Ni3VTe2Se2 in Cmm2 / r2SCAN meta-GGA / elastic stiffness C11: 54.0 GPa / elastic stiffness C12: 28.9 GPa / elastic stiffness C13: 23.4 GPa / elastic stiffness C22: 87.0 GPa / elastic stiffness C23: 30.1 GPa / elastic stiffness C33: 73.0 GPa
Ca₃MnP₃ in Imm2, orthorhombic / r2SCAN meta-GGA / elastic stiffness C11: 109 GPa / elastic stiffness C12: 27.7 GPa / elastic stiffness C13: 42.2 GPa / elastic stiffness C22: 99.3 GPa / elastic stiffness C23: 39.1 GPa / elastic stiffness C33: 94.1 GPa
Y₂RuIrZn in Imm2, orthorhombic / r2SCAN meta-GGA / elastic stiffness C11: 159 GPa / elastic stiffness C12: 74.7 GPa / elastic stiffness C13: 113 GPa / elastic stiffness C22: 180 GPa / elastic stiffness C23: 77.0 GPa / elastic stiffness C33: 199 GPa
NaHSO₄·H₂O in Cc, monoclinic / r2SCAN meta-GGA / elastic stiffness C46: -1.6 GPa